DFT results

At the transition-state theory on rev-vdW-DF2//r2SCAN+rVV10 (no better than guessing on published processes) level, the initial uptake of (1-ethyl-1,4-cyclohexadiene)(ethylbenzene)ruthenium after the inhibitor (dimethylamino)trimethylsilane (100 Pa; a layer with a one-molecule gap in each cell wherever it stays) on bare TiN(100) vs. amorphous SiO₂ (4.1 OH nm⁻²) (10 Pa precursor partial pressure) (remark: this method missed its lab check on sticking probabilities; first steps on ideal surfaces, not a film's selectivity; one patch of a glass that a learned potential made; the limits are for a further step that takes 1 s or no time; the reference surface relaxed to a lower form; the slab has a lower form; this approach missed its lab check on selectivity; uptake on SiO2 is rough; uptake on TiN(100) may be too low) shows a log₁₀ of uptake rate on TiN(100) over SiO₂ (lower limit, 150 °C) of 0.6, a log₁₀ of uptake rate on TiN(100) over SiO₂ (lower limit, 250 °C) of 0.6, an upper limit of the common logarithm of the ratio of the uptake rate on the (100) surface of TiN to that on SiO₂ at 150 °C of 11.6 and an upper limit of the common logarithm of the ratio of the uptake rate on the (100) surface of TiN to that on SiO₂ at 250 °C of 12.3.